Computed values

HSE06 + SOC run on 4H-AlN in P63mc, holes finished: thermoelectric power (TEP) at 600 K with doping of 1e+18 per cubic centimetre = 730 μV K⁻¹, thermoelectric power (TEP) at 600 K with doping of 1e+19 per cubic centimetre = 532 μV K⁻¹, thermoelectric power (TEP) at 600 K with doping of 1e+20 per cubic centimetre = 340 μV K⁻¹, thermoelectric power (TEP) at 600 K with doping of 1e+21 per cubic centimetre = 178 μV K⁻¹
HSE06 + SOC run on MgCdTe2 in No. 8, conduction electrons finished: thermoelectric power (TEP) at 600 K with doping of 1e+18 per cubic centimetre = -345 μV K⁻¹, thermoelectric power (TEP) at 600 K with doping of 1e+19 per cubic centimetre = -163 μV K⁻¹, thermoelectric power (TEP) at 600 K with doping of 1e+20 per cubic centimetre = -51 μV K⁻¹
r2SCAN + SOC run on BaCaZnTe3 in No. 63, hole transport finished: thermoelectric power (TEP) at 600 K with doping of 1e+18 per cubic centimetre = 556 μV K⁻¹, thermoelectric power (TEP) at 600 K with doping of 1e+19 per cubic centimetre = 361 μV K⁻¹, thermoelectric power (TEP) at 600 K with doping of 1e+20 per cubic centimetre = 190 μV K⁻¹, thermoelectric power (TEP) at 600 K with doping of 1e+21 per cubic centimetre = 62 μV K⁻¹
r2SCAN + SOC run on MgHg2Cd2Te5 in No. 119, hole transport (remark: The undoped crystal's own electrons and holes change the coefficient by 10 μV/K or more up to 10¹⁸ per cm³ at 600 K and up to 10¹⁹ at 900 K, and the second set's often at heavier doping and lower temperature too. Those values, of which some even have their sign reversed, hang on the gap, and on giving electrons and holes the same relaxation time. r2SCAN usually makes a gap too narrow. HSE06 gives these bands a gap of 0.77 eV) finished: thermoelectric power (TEP) at 600 K with doping of 1e+18 per cubic centimetre = 471 μV K⁻¹, thermoelectric power (TEP) at 600 K with doping of 1e+19 per cubic centimetre = 364 μV K⁻¹, thermoelectric power (TEP) at 600 K with doping of 1e+20 per cubic centimetre = 182 μV K⁻¹, thermoelectric power (TEP) at 600 K with doping of 1e+21 per cubic centimetre = 56 μV K⁻¹
HSE06 + SOC run on silver(I) permanganate (AgMnO4) in No. 14, hole transport finished: thermoelectric power (TEP) at 600 K with doping of 1e+18 per cubic centimetre = 716 μV K⁻¹, thermoelectric power (TEP) at 600 K with doping of 1e+19 per cubic centimetre = 518 μV K⁻¹, thermoelectric power (TEP) at 600 K with doping of 1e+20 per cubic centimetre = 320 μV K⁻¹, thermoelectric power (TEP) at 600 K with doping of 1e+21 per cubic centimetre = 132 μV K⁻¹
HSE06 + SOC run on Cs2GeCl6 in Fm-3m, holes finished: thermoelectric power (TEP) at 600 K with doping of 1e+18 per cubic centimetre = 802 μV K⁻¹, thermoelectric power (TEP) at 600 K with doping of 1e+19 per cubic centimetre = 604 μV K⁻¹, thermoelectric power (TEP) at 600 K with doping of 1e+20 per cubic centimetre = 406 μV K⁻¹, thermoelectric power (TEP) at 600 K with doping of 1e+21 per cubic centimetre = 208 μV K⁻¹
r2SCAN + SOC run on CaBi2O4 in No. 74, conduction electrons finished: thermoelectric power (TEP) at 600 K with doping of 1e+18 per cubic centimetre = -658 μV K⁻¹, thermoelectric power (TEP) at 600 K with doping of 1e+19 per cubic centimetre = -460 μV K⁻¹, thermoelectric power (TEP) at 600 K with doping of 1e+20 per cubic centimetre = -268 μV K⁻¹, thermoelectric power (TEP) at 600 K with doping of 1e+21 per cubic centimetre = -102 μV K⁻¹
HSE06 + SOC run on Zn2InTaN4 in Pmn21, holes finished: thermoelectric power (TEP) at 600 K with doping of 1e+18 per cubic centimetre = 645 μV K⁻¹, thermoelectric power (TEP) at 600 K with doping of 1e+19 per cubic centimetre = 448 μV K⁻¹, thermoelectric power (TEP) at 600 K with doping of 1e+20 per cubic centimetre = 260 μV K⁻¹, thermoelectric power (TEP) at 600 K with doping of 1e+21 per cubic centimetre = 122 μV K⁻¹
r2SCAN + SOC run on Cu2CdSnTe3S in No. 8, conduction electrons (remark: The undoped crystal's own electrons and holes change the coefficient by 10 μV/K or more up to 10¹⁸ per cm³ at 300 K, up to 10¹⁹ at 600 K and up to 10¹⁹ at 900 K, and the second set's often at heavier doping and lower temperature too. Those values hang on the gap, and on giving electrons and holes the same relaxation time. r2SCAN usually makes a gap too narrow. HSE06 gives these bands a gap of 0.62 eV) finished: thermoelectric power (TEP) at 600 K with doping of 1e+18 per cubic centimetre = -98 μV K⁻¹, thermoelectric power (TEP) at 600 K with doping of 1e+19 per cubic centimetre = -168 μV K⁻¹, thermoelectric power (TEP) at 600 K with doping of 1e+20 per cubic centimetre = -100 μV K⁻¹
r2SCAN + SOC run on ZrSnF6 in Fm-3m, electrons finished: thermoelectric power (TEP) at 600 K with doping of 1e+18 per cubic centimetre = -736 μV K⁻¹, thermoelectric power (TEP) at 600 K with doping of 1e+19 per cubic centimetre = -538 μV K⁻¹, thermoelectric power (TEP) at 600 K with doping of 1e+20 per cubic centimetre = -341 μV K⁻¹, thermoelectric power (TEP) at 600 K with doping of 1e+21 per cubic centimetre = -152 μV K⁻¹
r2SCAN + SOC run on Tl2CdGeTe4 in No. 121, conduction electrons (remark: The undoped crystal's own electrons and holes change the coefficient by 10 μV/K or more up to 10¹⁸ per cm³ at 600 K and up to 10¹⁹ at 900 K, and the second set's often at heavier doping and lower temperature too. Those values hang on the gap, and on giving electrons and holes the same relaxation time. r2SCAN usually makes a gap too narrow. HSE06 gives these bands a gap of 0.59 eV) finished: thermoelectric power (TEP) at 600 K with doping of 1e+18 per cubic centimetre = -321 μV K⁻¹, thermoelectric power (TEP) at 600 K with doping of 1e+19 per cubic centimetre = -378 μV K⁻¹, thermoelectric power (TEP) at 600 K with doping of 1e+20 per cubic centimetre = -202 μV K⁻¹, thermoelectric power (TEP) at 600 K with doping of 1e+21 per cubic centimetre = -65 μV K⁻¹
HSE06 hybrid DFT run on erbium trichloride (ErCl3) in No. 12, conduction electrons finished: thermoelectric power (TEP) at 600 K with doping of 1e+18 per cubic centimetre = -711 μV K⁻¹, thermoelectric power (TEP) at 600 K with doping of 1e+19 per cubic centimetre = -513 μV K⁻¹, thermoelectric power (TEP) at 600 K with doping of 1e+20 per cubic centimetre = -318 μV K⁻¹, thermoelectric power (TEP) at 600 K with doping of 1e+21 per cubic centimetre = -139 μV K⁻¹
r2SCAN + SOC run on RbNaLi6Si2O8 in C2/m, electrons finished: thermoelectric power (TEP) at 600 K with doping of 1e+18 per cubic centimetre = -504 μV K⁻¹, thermoelectric power (TEP) at 600 K with doping of 1e+19 per cubic centimetre = -308 μV K⁻¹, thermoelectric power (TEP) at 600 K with doping of 1e+20 per cubic centimetre = -131 μV K⁻¹
HSE06 + SOC run on Sc4Ti3O12 in P1, holes finished: thermoelectric power (TEP) at 600 K with doping of 1e+18 per cubic centimetre = 791 μV K⁻¹, thermoelectric power (TEP) at 600 K with doping of 1e+19 per cubic centimetre = 592 μV K⁻¹, thermoelectric power (TEP) at 600 K with doping of 1e+20 per cubic centimetre = 394 μV K⁻¹, thermoelectric power (TEP) at 600 K with doping of 1e+21 per cubic centimetre = 200 μV K⁻¹
r2SCAN + SOC run on SrCaZnN2 in I4mm, holes (remark: The undoped crystal's own electrons and holes change the coefficient by 10 μV/K or more up to 10¹⁸ per cm³ at 900 K, and the second set's often at heavier doping and lower temperature too. Those values hang on the gap, and on giving electrons and holes the same relaxation time. r2SCAN usually makes a gap too narrow. HSE06 gives these bands a gap of 1.68 eV) finished: thermoelectric power (TEP) at 600 K with doping of 1e+18 per cubic centimetre = 700 μV K⁻¹, thermoelectric power (TEP) at 600 K with doping of 1e+19 per cubic centimetre = 502 μV K⁻¹, thermoelectric power (TEP) at 600 K with doping of 1e+20 per cubic centimetre = 306 μV K⁻¹, thermoelectric power (TEP) at 600 K with doping of 1e+21 per cubic centimetre = 120 μV K⁻¹
HSE06 + SOC run on CuScTe2 in No. 12, conduction electrons finished: thermoelectric power (TEP) at 600 K with doping of 1e+18 per cubic centimetre = -312 μV K⁻¹, thermoelectric power (TEP) at 600 K with doping of 1e+19 per cubic centimetre = -457 μV K⁻¹, thermoelectric power (TEP) at 600 K with doping of 1e+20 per cubic centimetre = -273 μV K⁻¹, thermoelectric power (TEP) at 600 K with doping of 1e+21 per cubic centimetre = -117 μV K⁻¹
HSE06 + SOC run on 1T-hafnium(IV) selenide in No. 164, conduction electrons finished: thermoelectric power (TEP) at 600 K with doping of 1e+18 per cubic centimetre = -679 μV K⁻¹, thermoelectric power (TEP) at 600 K with doping of 1e+19 per cubic centimetre = -481 μV K⁻¹, thermoelectric power (TEP) at 600 K with doping of 1e+20 per cubic centimetre = -288 μV K⁻¹, thermoelectric power (TEP) at 600 K with doping of 1e+21 per cubic centimetre = -120 μV K⁻¹
r2SCAN + SOC run on ZnBeGe2N4 in No. 82, conduction electrons finished: thermoelectric power (TEP) at 600 K with doping of 1e+18 per cubic centimetre = -413 μV K⁻¹, thermoelectric power (TEP) at 600 K with doping of 1e+19 per cubic centimetre = -222 μV K⁻¹, thermoelectric power (TEP) at 600 K with doping of 1e+20 per cubic centimetre = -76 μV K⁻¹
r2SCAN + SOC run on caesium bromate (CsBrO3) in No. 160, conduction electrons finished: thermoelectric power (TEP) at 600 K with doping of 1e+18 per cubic centimetre = -614 μV K⁻¹, thermoelectric power (TEP) at 600 K with doping of 1e+19 per cubic centimetre = -417 μV K⁻¹, thermoelectric power (TEP) at 600 K with doping of 1e+20 per cubic centimetre = -233 μV K⁻¹, thermoelectric power (TEP) at 600 K with doping of 1e+21 per cubic centimetre = -107 μV K⁻¹
r2SCAN + SOC run on ZnVAsO6 in No. 163, hole transport finished: thermoelectric power (TEP) at 600 K with doping of 1e+18 per cubic centimetre = 802 μV K⁻¹, thermoelectric power (TEP) at 600 K with doping of 1e+19 per cubic centimetre = 604 μV K⁻¹, thermoelectric power (TEP) at 600 K with doping of 1e+20 per cubic centimetre = 405 μV K⁻¹, thermoelectric power (TEP) at 600 K with doping of 1e+21 per cubic centimetre = 206 μV K⁻¹
HSE06 + SOC run on Na3In(PO4)2 in No. 12, conduction electrons finished: thermoelectric power (TEP) at 600 K with doping of 1e+18 per cubic centimetre = -500 μV K⁻¹, thermoelectric power (TEP) at 600 K with doping of 1e+19 per cubic centimetre = -304 μV K⁻¹, thermoelectric power (TEP) at 600 K with doping of 1e+20 per cubic centimetre = -129 μV K⁻¹
r2SCAN + SOC run on lanthanum diphosphide (LaP2) in No. 9, hole transport (remark: The undoped crystal's own electrons and holes change the coefficient by 10 μV/K or more up to 10¹⁸ per cm³ at 600 K and up to 10¹⁹ at 900 K, and the second set's often at heavier doping and lower temperature too. Those values, of which some even have their sign reversed, hang on the gap, and on giving electrons and holes the same relaxation time. r2SCAN usually makes a gap too narrow. HSE06 gives these bands a gap of 1.02 eV) finished: thermoelectric power (TEP) at 600 K with doping of 1e+18 per cubic centimetre = 577 μV K⁻¹, thermoelectric power (TEP) at 600 K with doping of 1e+19 per cubic centimetre = 397 μV K⁻¹, thermoelectric power (TEP) at 600 K with doping of 1e+20 per cubic centimetre = 212 μV K⁻¹, thermoelectric power (TEP) at 600 K with doping of 1e+21 per cubic centimetre = 78 μV K⁻¹
r2SCAN + SOC run on Bi3SbTe6 in P21/m, electrons (remark: The undoped crystal's own electrons and holes change the coefficient by 10 μV/K or more up to 10¹⁹ per cm³ at 600 K and up to 10²⁰ at 900 K, and the second set's often at heavier doping and lower temperature too. Those values hang on the gap, and on giving electrons and holes the same relaxation time. r2SCAN usually makes a gap too narrow. HSE06 gives these bands a gap of 0.48 eV) finished: thermoelectric power (TEP) at 600 K with doping of 1e+18 per cubic centimetre = -172 μV K⁻¹, thermoelectric power (TEP) at 600 K with doping of 1e+19 per cubic centimetre = -313 μV K⁻¹, thermoelectric power (TEP) at 600 K with doping of 1e+20 per cubic centimetre = -180 μV K⁻¹, thermoelectric power (TEP) at 600 K with doping of 1e+21 per cubic centimetre = -44 μV K⁻¹
r2SCAN + SOC run on In4SeS5 in No. 59, conduction electrons (remark: The undoped crystal's own electrons and holes change the coefficient by 10 μV/K or more up to 10¹⁸ per cm³ at 900 K, and the second set's often at heavier doping and lower temperature too. Those values hang on the gap, and on giving electrons and holes the same relaxation time. r2SCAN usually makes a gap too narrow. HSE06 gives these bands a gap of 1.27 eV) finished: thermoelectric power (TEP) at 600 K with doping of 1e+18 per cubic centimetre = -340 μV K⁻¹, thermoelectric power (TEP) at 600 K with doping of 1e+19 per cubic centimetre = -160 μV K⁻¹, thermoelectric power (TEP) at 600 K with doping of 1e+20 per cubic centimetre = -52 μV K⁻¹